First-principles data

Q: What does harmonic transition-state theory on RPBE//rev-vdW-DF2 give for the reaction AlH(CH3)2* → AlH(CH3)* + CH3* on Al/Ir-terminated IrAl(110) precovered with 9.8 F per nm² (1.02 nm² cell) (remark: the surface itself rearranges; the layer rearranges into a higher form than its reference, and a lower one may exist; an adsorbed state may be short-lived; it may split as it lands; the layer has a lower arrangement that the search missed; the saddle has no imaginary mode on a rigid slab; the search may have missed a lower arrangement of the layer; may include a further rebuilding of the surface)?
A: The log10 of the forward rate constant in s⁻¹ at 200 °C is 9.1, the log10 of the forward rate constant in s⁻¹ at 300 °C is 9.7 and the log10 of the forward rate constant in s⁻¹ at 400 °C is 10.1.

Q: What does DD-PBE0 on HSE06 geometries give for Ti replacing Zr paired with Ga replacing Zr in monoclinic zirconia [P21/c] (charge 0, spin 1/2, about C1 symmetry, nucleus: O with 1 Ga at 1.99 Å and 3 Zr at 2.22 to 2.40 Å, 2.59 Å from the atom with the most spin) (remark: a lower, rearranged state exists)?
A: The ¹⁷O isotropic hyperfine coupling constant is -8.98 MHz, the ¹⁷O dipolar hyperfine coupling T (A∥ = a_iso + 2T) is -9.47 MHz, the ¹⁷O CQ is -2.81 MHz and the spin-up minus spin-down electron count in the atom's Voronoi cell is 0.054 electrons.

Task: estimate the r2SCAN result for (111) cleavage through a layer of substitutional In on Rh sites in Rh (rhodium) [Fm-3m] (4.0 In per nm² or 1 per 4 primitive cells of the plane, neutral cell, cut between atomic planes 2.19 Å apart) (remark: this method missed its lab check; r2SCAN probably overstates the clean faces' magnetism).
Answer: change in relaxed work of separation per In atom (bulk-to-surface segregation energy, negative if embrittling) -1.15 eV and relative change in relaxed W_sep vs. the pure crystal -16.2 %

Task: estimate the r2SCAN+rVV10 on r2SCAN geometries result for the recoil ejection of SiBr from the surface of bromine-modified silicon (100) (starting surface: clean, p(2×2) asymmetric dimers, amount added: 1.7 atoms/nm²) (kick along the outward normal to the group SiBr as a whole, which has 3 Si-Si bonds to the surface and whose Si lies 2.08 Å below the highest atom, 1.18 nm² cell at 0 K) (remark: the same calculation in r2SCAN missed its lab check on differences between elements' cohesive energies).
Answer: ΔE for removal of neutral SiBr to infinity (all atoms frozen) 6.24 eV

Q: What does r2SCAN+rVV10 give for the band of the O-H stretch of OH bonded to Hf (the highest in wavenumber of 3 such; one mode per cell) at the reacting site before the step Hf-O-H* + GaMe3 → Hf-O-GaMe2* + CH4 (earlier: HfCl4 binds at O-H and loses Cl as HCl, then H2O replaces the grafted group's Cl with OH, releasing HCl (three times)) on (101) surface of α-cristobalite SiO2 with 4.9 Q³ silanols/nm² (1.6 nm² cell) (remark: not checked against measurements)?
A: The IR intensity per cell with the field normal to the surface is 100 km/mol.

Task: estimate the r2SCAN ΔSCF on r2SCAN+rVV10 geometries result for a C atom (in a molecule with no bond to the surface; bonded to 2 H and 2 C; 2.4 Å above the adsorbate-free surface's top heavy atom) of intact adsorbed Ru(EtCp)2 on amorphous Si3N4 with 4.3 NH2 and 4.3 NH per nm² (coverage 0.86 per nm²) (remark: not checked against measurements; one small patch, and a learned potential made the glass; the surface is metastable, as it has a lower form).
Answer: core-level C 1s binding-energy shift (relative to C bonded to 2 H and 2 C in gaseous Ru(EtCp)2) -0.89 eV, initial-state part of the C 1s shift (relative to C bonded to 2 H and 2 C in gaseous Ru(EtCp)2) -0.11 eV and final-state (screening) part of the C 1s shift (relative to C bonded to 2 H and 2 C in gaseous Ru(EtCp)2) -0.78 eV

Task: estimate the PBEsol with a finer k-mesh on r2SCAN+rVV10 geometries result for (001)-oriented polar orthorhombic Hf0.5Zr0.5O2 (space group Pca2_1) between short-circuited tantalum-terminated TaN(111) electrodes (8 cation planes thick, ordered alloy, rock-salt TaN strained to fit the film, abrupt single-domain model, polarization counted from cubic fluorite, with 1/2 H added for each outermost cation at its top interface, polarized toward the top interface) (remark: the same calculation in HSE06 missed its lab check; an electrode reconstructed).
Answer: electron SBH at the interface on the tail side of the polarization vector 0.84 eV, EC − EF at the interface that the polarisation points towards 0.87 eV, p-type Schottky barrier with polarisation pointing away from the interface 3.23 eV and hole injection barrier at the electrode to which the polarization points 3.20 eV

Task: estimate the r2SCAN result for the C-O pair (interstitial C and interstitial O) in RuAl [Pm-3m] (CsCl type structure, 108-site supercell, 3.66 Å apart, sharing no host neighbours, C beside 2 Al and 4 Ru, O beside 2 Al and 2 Ru).
Answer: relaxation volume difference ΔΩ_rel (pair minus sum of isolated defects) 0.2 Å^3, max. displacement of a matrix atom 0.44 Å, net Bader charge of carbon -1.52 e, shortest carbon-aluminum distance 1.93 Å, net Bader charge of oxygen -1.42 e and shortest oxygen-aluminum distance 1.81 Å

Task: estimate the HSE06 on r2SCAN geometries result for Zn2SnO4 (P4122) with 12.5% of the Zn sites occupied by Mo (3.1×10²¹ cm⁻³) (periodic array of neutral dopants, site beside 6 O, at the undoped r2SCAN lattice, no spin-orbit coupling) (remark: not checked against measurements).
Answer: electron Fermi energy (EF − Ec) from the unperturbed host band structure at the same carrier concentration 1.938 eV and rigid-band density of states at the Fermi level of the undoped host at the same electron concentration 3.4e+21 per eV per cm³

Q: What does r2SCAN give for a Zn atom (bonded to 4 O; 2.60 Å from the defect) at interstitial H (charge -1; as a hydroxyl; nearest metals Zn at 2.4 Å, Ga at 2.6 Å, Zn at 2.6 Å, Ga at 2.6 Å and Zn at 3.0 Å) in gallium zinc oxide (amorphous, 1 Ga per 2 Zn) (remark: such values missed their lab check; a learned potential made the glass; metals trap two of the electrons, and in HSE06 such forms are almost never as stable as charge +1; the sign means little, as η is near 1)?
A: The nuclear quadrupole coupling constant C_Q of ⁶⁷Zn is 10.1 MHz and the quadrupolar asymmetry is 0.98.

Task: estimate the HSE06 on r2SCAN+rVV10 geometries result for Lu-doped polar orthorhombic HfO2 (Pca2₁) with Lu on 6.25% of cation sites and charge-compensating vacancies on 1.56% of O sites ((111) film at +2% biaxial strain, one quasi-random Hf30Lu2O63 cell, uniform polarization reversal through the tetragonal structure) (remark: not checked against measurements).
Answer: energy barrier to polarisation reversal, ΔEb 52.6 meV per formula unit

Q: What does optB88-vdW//rev-vdW-DF2 give for Ni(dmap)2 adsorbed on Ni/Si-terminated NiSi(111) precovered with 3.9 I per nm² (1.54 nm² cell, dmap: 1-dimethylamino-2-propoxide) (remark: the same calculation in rev-vdW-DF2 missed its lab check on clean surfaces)?
A: The adsorption energy E_ads (negative = bound) is -4.10 eV.

Task: estimate the r2SCAN result for one impact of a neutral 25 eV He atom on clean (-111) surface of monoclinic HfO2 (incident along the normal, on a line that passes 0.80 Å from O 1.2 Å below the top and 1.59 Å from Hf 1.2 Å below the top, slab at 0 K, at the moment of the greatest force on the projectile) (remark: not checked against measurements; one trajectory, not a mean).
Answer: E_pot relative to the resting slab plus the isolated projectile 16.11 eV

Q: What does PBEsol on HSE06 geometries give for Si replacing Ge paired with Al replacing Ge in rutile germanium dioxide (charge 0, spin 1/2, about Cs symmetry, nucleus: Al with 6 O at 1.84 to 2.01 Å, part of the defect, 2.01 Å from the atom with the most spin) (remark: the isotropic part lacks core polarization)?
A: The ²⁷Al isotropic hyperfine coupling constant is -9.55 MHz and the ²⁷Al dipolar hyperfine coupling b (A∥ = a_iso + 2b) is 0.35 MHz.

Q: What does r2SCAN+rVV10//rev-vdW-DF2 give for Al(CH3CH(CH2)CH3)Br adsorbed on Al-terminated D023-ZrAl3(110) (remark: the same calculation in rev-vdW-DF2 missed its lab check)?
A: The formation energy w.r.t. Al(s) + HBr(g) + CH4(g) + H2(g) is 0.30 eV.

Task: estimate the HSE06 ΔSCF on r2SCAN+rVV10 geometries result for a surface Al atom (bonded to 5 O, and to Cl of the adsorbate; level with the adsorbate-free surface's top heavy atom) beside reacted SiMe3Cl (split into C3H9Si (on O) and Cl (on Al)) on bare α-Al2O3(1-102) (coverage 0.82 per nm²) (remark: its lab check passed, but had no case like this; other products may be lower).
Answer: Al 2p3/2 binding energy shift relative to the substrate peak -0.02 eV

Q: What does G0W0@ωB97X-D3(BJ)//ωB97X-D3(BJ) give for gaseous InClBr2 (name: dibromochloroindium) (remark: not checked against measurements)?
A: The ionisation energy of occupied level 2, counted from the highest, degenerate levels grouped is 11.5 eV, the ionisation energy of occupied level 3, counted from the highest, degenerate levels grouped is 11.7 eV, the ionisation energy of occupied level 4, counted from the highest, degenerate levels grouped is 12.3 eV, the ionisation energy of occupied level 5, counted from the highest, degenerate levels grouped is 12.7 eV, the ionisation energy of occupied level 6, counted from the highest, degenerate levels grouped is 12.8 eV and the ionisation energy of occupied level 7, counted from the highest, degenerate levels grouped is 15.1 eV.

Task: estimate the rev-vdW-DF2 result for interstitial F in the subsurface of Si-terminated PtSi(011) (axes b < a < c, the most weakly bound atom of an adsorbed layer of 5.1 F atoms/nm² (4 per cell), with the others left on the surface, most stable site 2.37 to 4.73 Å deep) (remark: this method missed its lab check on pure metals).
Answer: E_rel with respect to F_ads 3.92 eV

Task: estimate the CCSD(T)//ωB97X-D3(BJ) result for the gas-phase dissociative ionization e⁻ + Rh(NH2)(chd) → Rh(chd) + NH2⁺ + 2 e⁻ (chd: 1,3-cyclohexadiene) (remark: not checked against measurements; some of this molecule's thresholds have a large triples correction).
Answer: thermodynamic threshold energy at 0 K 14.88 eV

Task: estimate the r2SCAN result for cadmium-doped 3C-SiC (F-43m) with [Cd_Si] = 7.6×10²⁰ cm⁻³ (1.56% of that sublattice) (periodic array of neutral dopants, at the undoped r2SCAN lattice, no spin-orbit coupling) (remark: not checked against measurements).
Answer: CBM shift upon doping, with host-core alignment 0.087 eV, retained spectral weight at the conduction band minimum (CBM) 95 %, Cd share of the CB edge 1.8 % and conduction band edge spin splitting (minority minus majority) 0.011 eV

Task: estimate the r2SCAN on HSE06 geometries result for Be on C's site next to a vacancy of C in C [Fd-3m] (charge -3, spin 1/2, about Cs symmetry, nucleus: C with 3 C at 1.49 to 1.52 Å, with the most spin, mean of 2 alike) (remark: in a test radical the isotropic part was over 25% off the all-electron value).
Answer: isotropic ¹³C hyperfine coupling constant 209 MHz and ¹³C anisotropic hyperfine parameter b (A∥ = a + 2b) 37.0 MHz

Q: What does rev-vdW-DF2 give for a GaSe monolayer on a polar CuBiP2Se6 monolayer (√3×√3 on 1×1 cells, rotated by 30°, the polar layer strained to fit, the polar layer's dipole towards GaSe, which lies on its side with the Cu) (remark: not checked against measurements; sensitive to the choice of valence shells)?
A: The interlayer adhesion energy is 16.81 meV/Å² and the spacing of the atomic planes bounding the van der Waals gap is 3.180 Å.

Task: estimate the HSE06 result for O_i near the a-HfO2/a-InGa3Zn2O8 interface (1.1 Å into the amorphous InGa3Zn2O8 from interface 1, bonded to 1 Hf + 1 O at charge +2, bonded to 1 Ga + 1 Hf + 1 In at charge -2) (remark: one site in one model).
Answer: net spin magnetic moment in charge state +1 1 μB, closest-neighbor bond length of the O atom, to another O, charge state +1 1.311 Å, Q(O) from IAO analysis, charge state +1 -0.36 e and largest local magnetic moment by Hirshfeld analysis, on O, charge state +1 0.46 μB

Task: estimate the r2SCAN+rVV10//rev-vdW-DF2 result for dissociation of adsorbed SiH3CH3 into adsorbed CH3 and SiH3 on the Si-terminated (112) surface of tetragonal MoSi2 carrying 6.5 Br atoms per nm² (1.24 nm² cell) (remark: the same calculation in rev-vdW-DF2 missed its lab check on clean surfaces' barriers; the layer has a lower arrangement that the search missed; the surface itself rearranges; the layer rearranges into a higher form than its reference, and a lower one may exist).
Answer: TS energy vs. gas-phase reactant 2.14 eV and change in transition-state energy from the clean surface, with both energies relative to the gas 1.21 eV